DFT results

We ran PBEsol on r²SCAN geometries on interstitial manganese diffusion in titanium(III) nitride (TiN) (space group #225) (remark: not checked against measurements) and found that its migration barrier (in all three dimensions) is 0.72 eV and its solution energy at the highest saddle (against bulk Mn) is 7.41 eV.
We ran RPBE on V_Pt-V_Al divacancy in platinum dialuminide (PtAl<sub>2</sub>) (space group #225) (remark: the same calculation in r2SCAN missed its lab check on diffusion in compounds) and found that its migration barrier is 1.10 eV and its activation energy of diffusion, formation plus migration (stoichiometric crystal at 300 °C) is 4.20 eV.
We ran r2SCAN on diffusion of the B interstitial or interstitialcy along the Σ19 (331)[1-10] symmetric tilt grain boundary in diamond-cubic Si (charge 0) (remark: not checked against measurements) and found that its migration barrier (along [1-10]) is 1.04 eV, its migration barrier (along [11-6]) is 1.33 eV, its migration barrier in the easiest direction minus the bulk's is 0.77 eV and its migration barrier in the easiest direction minus the bulk's, plus the segregation energy is -0.25 eV.
We ran RPBE on r²SCAN geometries on Al migration by the vacancy mechanism in Os (space group P63/mmc) (on Os's site, paired with a vacancy of Os) (remark: not checked against measurements) and found that its migration barrier (within the (001) plane) is 2.85 eV, its upper bound on the migration barrier (in all three dimensions) is 2.92 eV, its top of the highest hop in which the guest moves (above the lowest guest-vacancy pair) is 0.83 eV and its solute-vacancy binding energy (positive if they attract) is 0.36 eV.
We ran HSE06 on H migration by the interstitial mechanism in ZnTe (space group F-43m) (path: the lowest for long-range travel, charge -1) (remark: not checked against measurements) and found that its migration barrier is 0.95 eV.
We ran HSE06 on interstitial zinc diffusion in CuAu-type In<sub>0.5</sub>Ga<sub>0.5</sub>As (an ordered alloy, path: the lowest for long-range travel within one plane, charge +2) (remark: not checked against measurements) and found that its migration barrier is 0.73 eV.
When interstitial tungsten diffusion in dimolybdenum nitride (Mo<sub>2</sub>N) (space group #141) is calculated with HSE06 on r²SCAN geometries (remark: not checked against measurements; the host's order may not be its lowest; the perfect host can distort, which makes this less sure; a lower, rearranged form of the interstitial may be missing; a lower path may be missing; a hybrid on so coarse a k-mesh is unreliable in a metal), the migration barrier (along [010]) is 0.80 eV.
We ran PBEsol on r²SCAN geometries on interstitial magnesium diffusion in tantalum disilicide (TaSi<sub>2</sub>) (space group #180) (remark: not checked against measurements) and found that its migration barrier (along [001]) is 1.00 eV, its migration barrier (in all three dimensions) is 1.09 eV and its solution energy at the highest saddle (against bulk Mg) is 6.34 eV.
When F migration by the interstitial mechanism in C (space group Fd-3m) (path: the lowest for long-range travel, charge +1) is calculated with r2SCAN (remark: a change of spin could lower the barrier), the migration barrier is 3.27 eV.
When diffusion of the Ni self-interstitial along the coincidence interface of Si-terminated NiSi2(111) with Si-terminated 3C-SiC(111) (matched at 9:13 surface cells, rotated by 13.9°, SiC strained by 2.9% and 2.9%) is calculated with PBEsol (remark: the same calculation in r2SCAN missed its lab check; an idealized interface; the defect's lowest form includes an antisite, and might come apart), the migration barrier (along [-101]) is 2.14 eV and the migration barrier (along [1-21]) is 2.14 eV.
We ran optB86b-vdW on r²SCAN geometries on interstitial silver diffusion in dititanium nitride (Ti<sub>2</sub>N) (space group #136) (remark: not checked against measurements) and found that its migration barrier (along [001]) is 0.44 eV, its migration barrier (in all three dimensions) is 2.45 eV and its solution energy at the highest saddle (against bulk Ag) is 5.60 eV.
When an aluminum vacancy defect (Vac<sub>Al</sub>) in ruthenium monoaluminide (RuAl) (space group #221) is calculated with r2SCAN (remark: this method missed its lab check on diffusion in compounds; its lowest form is Ru vacancy plus Ru on Al's site; uses lower magnetic states in which it wasn't relaxed), the migration barrier is 2.70 eV, the activation energy of diffusion, formation plus migration (stoichiometric crystal at 300 °C) is 5.21 eV and the saddle-point energy relative to the unreconstructed defect is 1.85 eV.
When an Ir vacancy in the (110) surface of fcc Ir (ideal unreconstructed surface, larger cell, N<sub>sites</sub> = 160) is calculated with RPBE (remark: the same calculation in r2SCAN missed its lab check on pure metals' adatoms), the migration barrier (along [-110]) is 1.37 eV and the migration barrier (across [-110]) is 1.37 eV.
We ran r2SCAN on vacancy-mediated migration of ruthenium in columbium (Nb) (space group #229) (Nb-site substitutional–vacancy pair, vacancy also on the Nb site) (remark: not checked against measurements) and found that its migration barrier (in all three dimensions) is 1.78 eV, its top of the highest hop in which the guest moves (above the lowest guest-vacancy pair) is 1.78 eV and its solute-vacancy binding energy (positive if they attract) is 0.23 eV.
When vacancy-mediated titanium diffusion on the tantalum sublattice in θ-tantalum(III) nitride (path: the lowest for long-range travel within one plane) is calculated with PBEsol (remark: not checked against measurements), the migration barrier is 3.55 eV, the migration volume (positive if pressure raises the barrier) is 2.8 Å³, the slope of the migration barrier with tensile biaxial strain in the (001) plane is -159 meV/%, the slope of the migration barrier with tensile strain under uniaxial stress along [100] (minimum over orientations) is -113 meV/% and the slope of the migration barrier with tensile strain under uniaxial stress along [100] (maximum over orientations) is 58 meV/%.
When vacancy-mediated migration of cobalt in vanadium aluminium carbide (V<sub>2</sub>AlC) (space group #194) (Al-site substitutional–vacancy pair, vacancy also on the Al site) is calculated with optB86b-vdW on r²SCAN geometries (remark: not checked against measurements; activation energies built on it missed their lab check), the migration barrier (within the (001) plane) is 0.82 eV and the top of the highest hop in which the guest moves (above the lowest guest-vacancy pair) is 0.82 eV.
We ran RPBE on V_Os-V_Al divacancy in AlOs (space group #221) (remark: the same calculation in r2SCAN missed its lab check on diffusion in compounds; its lowest form is 2 × Os vacancy plus Os on Al's site; a lower path may exist; uses lower magnetic states in which it wasn't relaxed) and found that its migration barrier is 2.59 eV, its activation energy of diffusion, formation plus migration (stoichiometric crystal at 300 °C) is 5.49 eV, its migration barrier counted from the lowest metastable state on its path is 2.21 eV and its saddle-point energy relative to the unreconstructed defect is 1.25 eV.
When diffusion of the interstitial O in bulk C11b WSi2 is calculated with RPBE (remark: not checked against measurements), the migration barrier is 0.88 eV.
We ran HSE06 on r²SCAN geometries on vacancy-mediated migration of nickel in niobium subnitride (Nb<sub>2</sub>N) (space group #162) (Nb-site substitutional–vacancy pair, vacancy also on the Nb site) (remark: not checked against measurements; a hybrid on so coarse a k-mesh is unreliable in a metal; activation energies built on it missed their lab check) and found that its migration barrier (within the (001) plane) is 3.14 eV.
When interstitial aluminum diffusion in columbium carbide (NbC) (space group #225) is calculated with PBEsol on r²SCAN geometries (remark: not checked against measurements; the ideal crystal is unstable in this method), the migration barrier (in all three dimensions) is 2.45 eV and the solution energy at the highest saddle (against bulk Al) is 9.49 eV.
We ran r2SCAN on vacancy-mediated migration of gold in scandium trialuminide (Al<sub>3</sub>Sc) (space group #221) (Al-site substitutional–vacancy pair, vacancy also on the Al site) (remark: not checked against measurements; activation energies built on it missed their lab check) and found that its migration barrier (in all three dimensions) is 1.10 eV and its top of the highest hop in which the guest moves (above the lowest guest-vacancy pair) is 1.10 eV.
We ran PBEsol on Mg migration by the interstitial mechanism in wurtzite AlN (space group P63mc) (path: the lowest for long-range travel within one plane, charge +2) (remark: not checked against measurements) and found that its migration barrier is 1.66 eV.
We ran RPBE on an Cu vacancy in the (210) surface of fcc Cu (ideal unreconstructed surface, larger cell, N<sub>sites</sub> = 180) (remark: the same calculation in r2SCAN missed its lab check on pure metals' adatoms; this ideal face wouldn't be stable in equilibrium) and found that its migration barrier (along [001]) is 0.53 eV and its migration barrier (across [001]) is 0.59 eV.
We ran PBEsol on the scandium self-interstitial (Sc<sub>i</sub>) in ScAl<sub>2</sub> (space group #227) (remark: the same calculation in r2SCAN missed its lab check on diffusion in compounds; its lowest form is Sc on Al's site plus Al interstitial; a lower path may exist) and found that its migration barrier is 0.57 eV, its activation energy of diffusion, formation plus migration (stoichiometric crystal at 300 °C) is 4.89 eV and its migration barrier counted from the lowest metastable state on its path is 0.03 eV.